Computed values

| Formula | Symmetry | Case | Functional | Remark | Result |
|---|---|---|---|---|---|
| wurtzite gallium(III) nitride | P6₃mc | P_N–P_N, charge +1, spin 1/2, about Cs symmetry, nucleus: Ga with 2 N at 1.87 Å and 2 P at 2.23 Å, 2.23 Å from the atom with the most spin | r2SCAN on HSE06 geometries | this charge is never the stable one | net spin on the atom (in its Voronoi cell) 0.045 electrons |
| diamond cubic Si | Fd-3m | Te on Si's site next to interstitial F, charge 0, spin 1/2, about C3v symmetry, nucleus: F with 1 Si at 1.72 Å, part of the defect, 6.02 Å from the atom with the most spin | HSE06 | the cell is far too small for this state; sensitive to the k-mesh | net spin on the atom (in its Voronoi cell) 0.002 electrons; net p spin on the atom (in its PAW sphere) 0.001 electrons |
| monoclinic zirconium dioxide | P2₁/c | F_O–Y_Zr, charge -1, spin 1/2, on the O site with 3 Zr at a mean 2.09 Å, about C1 symmetry, nucleus: Zr with 7 O at 2.06 to 2.25 Å, 3.4 Å from the atom with the most spin | HSE06 | - | net spin on the atom (in its Voronoi cell) 0.033 electrons; net s spin on the atom (in its PAW sphere) 0.003 electrons; net d spin on the atom (in its PAW sphere) 0.026 electrons |
| bixbyite indium(III) oxide | Ia3̄ | Ga_In–Mo_In, charge +2, spin 1/2, on the In site with 6 O at a mean 2.19 Å and the In site with 6 O at a mean 2.19 Å, about C1 symmetry, nucleus: Mo with 6 O at 1.82 to 2.21 Å, part of the defect and with the most spin | HSE06 | - | net spin on the atom (in its Voronoi cell) 0.820 electrons; net s spin on the atom (in its PAW sphere) 0.003 electrons; net d spin on the atom (in its PAW sphere) 0.758 electrons; net f spin on the atom (in its PAW sphere) 0.001 electrons |
| baddeleyite-type hafnia | - | Mg_Hf–Ta_Hf, charge -2, spin 1/2, about C1 symmetry, nucleus: Hf with 7 O at 2.05 to 2.24 Å, 3.43 Å from the atom with the most spin | r2SCAN on HSE06 geometries | - | net spin on the atom (in its Voronoi cell) 0.010 electrons |
| alpha-quartz GeO2 | P3121 | F on O's site next to Si on Ge's site, charge 0, spin 1/2, about C1 symmetry, nucleus: F with 1 Si at 1.60 Å, part of the defect, 2.54 Å from the atom with the most spin | r2SCAN on HSE06 geometries | this charge is never the stable one | net spin on the atom (in its Voronoi cell) 0.090 electrons |
| 4H-silicon carbide | P6₃mc | Rhᵢ center, 4H polytype, charge +2, spin 1/2, about Cs symmetry, nucleus: C with 4 Si at 1.91 to 2.01 Å and 1 Rh at 2.20 Å, 2.2 Å from the atom with the most spin, mean of 2 alike | r2SCAN on HSE06 geometries | - | net spin on the atom (in its Voronoi cell) 0.012 electrons |
| zinc-blende gallium(III) arsenide | F4̄3m | Ga_As–N_As, charge -1, spin 1/2, about C1 symmetry, nucleus: Ga with 1 Ga at 2.45 Å and 3 As at 2.47 to 2.50 Å, 2.45 Å from the atom with the most spin | DD-PBE0 on HSE06 geometries | - | net spin on the atom (in its Voronoi cell) 0.063 electrons |
| zinc-blende Si₀.₅Ge₀.₅ | F4̄3m | Mn_Si center, an ordered alloy, charge +1, spin 1, about Td symmetry, nucleus: Si with 4 Ge at 2.40 Å, 7.86 Å from the atom with the most spin, mean of 12 alike | HSE06 | may be spin-contaminated | net spin on the atom (in its Voronoi cell) -0.013 electrons; net p spin on the atom (in its PAW sphere) -0.005 electrons; net d spin on the atom (in its PAW sphere) -0.001 electrons |
| α-quartz SiO2 | P3221 | Pb on Si's site, charge -1, spin 1/2, about C1 symmetry, nucleus: Si with 4 O at 1.57 to 1.63 Å, 3.39 Å from the atom with the most spin | r2SCAN on HSE06 geometries | - | net spin on the atom (in its Voronoi cell) 0.005 electrons |
| corundum (aluminum oxide) | - | N_O–Cuᵢ, charge +2, spin 1, about C1 symmetry, nucleus: Cu with 5 O at 1.93 to 2.01 Å, 1 N at 1.94 Å and 2 Al at 2.26 to 2.28 Å, part of the defect and with the most spin | r2SCAN on HSE06 geometries | - | net spin on the atom (in its Voronoi cell) 0.868 electrons |
| C | Fd-3m | Se on C's site, charge -1, spin 1/2, about Cs symmetry, nucleus: C with 4 C at 1.52 to 1.56 Å, 2.54 Å from the atom with the most spin | r2SCAN on HSE06 geometries | this charge is never the stable one; probably depends on the cell's size | net spin on the atom (in its Voronoi cell) 0.012 electrons |
| cubic Y2O3 | Ia-3 | Cl on O's site, charge -1, spin 1, about C1 symmetry, nucleus: Y with 5 O at 2.18 to 2.45 Å and 1 Cl at 2.66 Å, with the most spin | HSE06 | - | net spin on the atom (in its Voronoi cell) 0.271 electrons; net s spin on the atom (in its PAW sphere) 0.020 electrons; net p spin on the atom (in its PAW sphere) 0.040 electrons; net d spin on the atom (in its PAW sphere) 0.133 electrons; net f spin on the atom (in its PAW sphere) 0.004 electrons |
| zinc-blende gallium(III) phosphide | - | Cr_Ga center, charge 0, spin 3/2, about C3v symmetry, nucleus: Ga with 4 P at 2.35 to 2.36 Å, 3.81 Å from the atom with the most spin, mean of 3 alike | r2SCAN on HSE06 geometries | - | net spin on the atom (in its Voronoi cell) 0.006 electrons |
| β-gallium(III) oxide | - | Fe_Ga–Zn_Ga, charge 0, spin 2, on the Ga site with 4 O at a mean 1.84 Å and the Ga site with 6 O at a mean 2.00 Å, about C1 symmetry, nucleus: Fe with 6 O at 1.75 to 2.13 Å, part of the defect and with the most spin | r2SCAN on HSE06 geometries | - | net spin on the atom (in its Voronoi cell) 3.399 electrons |
| ZrSiO4 | I41/amd | Al on Si's site, charge +1, spin 1, about C2 symmetry, nucleus: Si with 4 O at 1.62 to 1.63 Å, 3.28 Å from the atom with the most spin, mean of 2 alike | HSE06 | a lower, rearranged state exists | net spin on the atom (in its Voronoi cell) -0.002 electrons; net p spin on the atom (in its PAW sphere) -0.001 electrons |
| antiferrodistortive STO | - | Ru_Ti center, charge +2, spin 1, about C1 symmetry, nucleus: Ru with 6 O at 1.86 to 1.97 Å, part of the defect and with the most spin | r2SCAN on HSE06 geometries | some of the distortion may be the host's own | net spin on the atom (in its Voronoi cell) 1.247 electrons |
| diamond-cubic germanium | - | Ga_Ge–V_Ge, at the measured lattice, charge 0, spin 1/2, about Cs symmetry, nucleus: Ge with 3 Ge at 2.48 to 2.53 Å, 3.58 Å from the atom with the most spin, mean of 2 alike | HSE06 | sensitive to the k-mesh | net spin on the atom (in its Voronoi cell) 0.050 electrons; net s spin on the atom (in its PAW sphere) 0.012 electrons; net p spin on the atom (in its PAW sphere) 0.015 electrons; net d spin on the atom (in its PAW sphere) 0.002 electrons |
| rutile stannic oxide | P4₂/mnm | N_O–N_O, charge -1, spin 1/2, about Cs symmetry, nucleus: Sn with 1 N at 2.01 Å and 5 O at 2.09 to 2.10 Å, 3.57 Å from the atom with the most spin | PBEsol on HSE06 geometries | - | net spin on the atom (in its Voronoi cell) -0.001 electrons |
| hafnon (hafnium orthosilicate) | - | N_O–Si_Hf, charge -2, spin 1/2, about C1 symmetry, nucleus: Hf with 7 O at 2.12 to 2.29 Å and 1 N at 2.15 Å, 3.05 Å from the atom with the most spin | HSE06 | - | net spin on the atom (in its Voronoi cell) 0.003 electrons; net d spin on the atom (in its PAW sphere) 0.002 electrons |
| rutile titania | - | F_O–F_O, charge +1, spin 1/2, about C1 symmetry, nucleus: Ti with 6 O at 1.86 to 2.03 Å, 2.87 Å from the atom with the most spin | HSE06 | this charge is never the stable one | net spin on the atom (in its Voronoi cell) 0.072 electrons; net s spin on the atom (in its PAW sphere) 0.001 electrons; net d spin on the atom (in its PAW sphere) 0.072 electrons |
| ordered Hf₀.₅Zr₀.₅O₂ | Pc | Ga_Hf–W_Hf, polar orthorhombic phase, Hf and Zr in alternate (001) planes, charge -1, spin 1, about C1 symmetry, nucleus: Zr with 7 O at 2.08 to 2.29 Å, 3.38 Å from the atom with the most spin | DD-PBE0 on HSE06 geometries | - | net spin on the atom (in its Voronoi cell) 0.007 electrons |
| hexagonal lanthana | P3̄m1 | Zr_La–V_O, charge +2, spin 1/2, on the O site with 4 La at a mean 2.39 Å, about C3v symmetry, nucleus: La with 7 O at 2.37 to 2.72 Å, 3.92 Å from the atom with the most spin, mean of 3 alike | PBEsol on HSE06 geometries | - | net spin on the atom (in its Voronoi cell) 0.003 electrons |